DFT results

crystal	space group	case	functional	result
HgZn3S3Te	R3m	+1.6% uniaxial strain along [1-100]	r2SCANh+SOC	E(ε) − E(0) 1.208 meV/atom; longitudinal stress in uniaxial tension (+) or compression (−) 1.153 GPa
4H-zinc sulfide	-	[11-20] axis strained uniaxially by -2%	DFT-PBEsol	E(ε) − E(0) 2.337 meV/atom; longitudinal stress in uniaxial tension (+) or compression (−) -1.952 GPa
Cd2Hg4STe5	P3m1	[1-100] axis strained uniaxially by +1.5%	DFT-r2SCAN	E(ε) − E(0) 0.702 meV/atom; longitudinal stress in uniaxial tension (+) or compression (−) 0.501 GPa
Li3TaSe2Te2	Cmm2	[010] axis strained uniaxially by +1.5%	DFT-r2SCAN	E(ε) − E(0) 0.291 meV/atom; longitudinal stress in uniaxial tension (+) or compression (−) 0.188 GPa
BaAg2GeSSe3	P1	[100] axis strained uniaxially by -2%	DFT-r2SCAN	E(ε) − E(0) 1.377 meV/atom; longitudinal stress in uniaxial tension (+) or compression (−) -0.830 GPa
SiP (silicon phosphide)	P-3m1	(0001) biaxial strain, ε = -2%	DFT (LDA)	E(ε) − E(0) 9.159 meV/atom; ⟨σ∥⟩ (tension positive) -3.864 GPa
CsRb2InBr4	P2/m	[010] axis strained uniaxially by +3.6%	DFT-r2SCAN	E(ε) − E(0) 1.796 meV/atom; longitudinal stress in uniaxial tension (+) or compression (−) 0.391 GPa
Ti3Si4C7	R3m	(10-10) plane strained biaxially by +2%, remaining dimensions unchanged	PET-OMat-S (machine-learned potential)	E(ε) − E(0) 12.42 meV/atom; ⟨σ∥⟩ (tension positive) 8.158 GPa
MgZn2O3	P3m1	(0001) biaxial strain, ε = +3%	DFT-r2SCAN	E(ε) − E(0) 16.69 meV/atom; ⟨σ∥⟩ (tension positive) 7.439 GPa
Si7C	Pmm2	[100] axis strained uniaxially by -2.4%	DFT-r2SCAN	E(ε) − E(0) 5.431 meV/atom; longitudinal stress in uniaxial tension (+) or compression (−) -4.246 GPa
MgCaO2	R-3m	(0001) biaxial strain, ε = -1.6%	DFT (LDA)	E(ε) − E(0) 5.611 meV/atom; ⟨σ∥⟩ (tension positive) -5.158 GPa
YScIn2N4	P4mm	+2% biaxial strain in the (001) plane	DFT-PBEsol	E(ε) − E(0) 8.568 meV/atom; ⟨σ∥⟩ (tension positive) 5.164 GPa